anti-NiAs-type NbN (101̄0), 5.1 Å film by DFT (PBE) (remark: doubtful: it includes the strain energy of another functional's geometry) => surface energy σ 2.3 J m-2
ordered InP₀.₅Sb₀.₅ (112̄0) (space group R3m), 6.7 Å film by DFT (PBE) => conduction band minimum below the vacuum level 4.4 eV
Na2LiRh3O6 (space group C2/m), (010) surface, 9.4 Å film by r2SCAN0 => conduction band minimum below the vacuum level 2.5 eV
Cd₃S₂Se (space group P3m1), substitutional Cl on the S site (site 2 of 2), 1 in 8 by r2SCAN+D3(BJ)-ATM => energy of substitution 0.7 eV